bare W(110) vs. amorphous Si3N4, NH2 and NH densities 4.3 and 4.3 nm⁻², initial uptake of MoCl5 after the inhibitor (dimethylamino)trimethylsilane (100 Pa; a full layer wherever it stays), precursor at 10 Pa by transition-state theory on optB88-vdW//r2SCAN+rVV10 (no better than guessing on published processes) (remark: r2SCAN+rVV10 missed its lab check on sticking probabilities; first steps on ideal surfaces, not a film's selectivity; one patch of a glass that a learned potential made; the slab has a lower form; this approach missed its lab check on selectivity; uptake on Si3N4 may be too high; uptake on W(110) may be too high) -> log10[uptake rate on W(110) / uptake rate on Si3N4] at 250 °C 0.0, log10[uptake rate on W(110) / uptake rate on Si3N4] at 400 °C 0.0, log10[uptake rate on W(110) / uptake rate on Si3N4] at 550 °C 0.4